Calculated properties

formula & symmetry & system & functional & result \\
\hline
Zr3Ti3Ge2As & P-62m & +2% biaxial strain in the (0001) plane & DFT-r2SCAN & electronic density of states near the Fermi level (within about 0.2 eV) 0.368 states/eV per atom; mean in-plane stress σ$_∥$ (positive = tensile) 4.349 GPa \\
NiAs-type SnCu & - & - & WC & electronic density of states near the Fermi level (within about 0.2 eV) 0.333 states/eV per atom; average electron speed at the Fermi level 11.54 10⁵ m/s \\